First-principles data

compound	space group	case	theory	remark	result
Cu2ZnSc2S5	R3m	element: Cu, temperature: 600, vacancies: 0	PET-MAD, by classical dynamics	an upper limit	log10 of the Cu tracer diffusivity (or its upper bound) at 600 K in the defect-free crystal from universal MLIP molecular dynamics -6.39 cm²/s; base-10 logarithm of the copper ionic conductivity (or its upper limit) in the pristine crystal at 600 K from molecular dynamics with a universal interatomic potential -1.58 S/cm
Cu5Ga3S7	P1	element: Cu, temperature: 600, vacancies: 0	PET-MAD, by classical dynamics	-	log10 of the Cu tracer diffusivity (or its upper bound) at 600 K in the defect-free crystal from universal MLIP molecular dynamics -5.69 cm²/s; base-10 logarithm of the copper ionic conductivity (or its upper limit) in the pristine crystal at 600 K from molecular dynamics with a universal interatomic potential -0.68 S/cm; activation energy of copper self-diffusion in the pristine crystal from universal-potential molecular dynamics 0.22 eV
Ba2Cu7Se6	Amm2	element: Cu, temperature: 600, vacancies: 0	PET-MAD, by classical dynamics	-	log10 of the Cu tracer diffusivity (or its upper bound) at 600 K in the defect-free crystal from universal MLIP molecular dynamics -5.50 cm²/s; activation energy of copper self-diffusion in the pristine crystal from universal-potential molecular dynamics 0.23 eV